We ran PBEsol ΔSCF on r²SCAN+rVV10 geometries on a surface Zr atom (bonded to 6 O, and to O of the adsorbate; 1.3 Å below the adsorbate-free surface's top heavy atom; one of 2 alike) beside reacted acetylacetone (enol) (split into C5H7O2 (on Zr) and H (on O)) on bare monoclinic ZrO2(-111) (coverage 0.75 per nm²) (remark: its lab check passed, but had no case like this; its calibration, in a metal, may not carry over; other products may be lower; less sure for a transition metal in a compound) and found that its binding energy Eb of the zirconium 3d5/2 level with respect to the vacuum level of the surface without adsorbates (calibrated to one measured line) is 186.49 eV.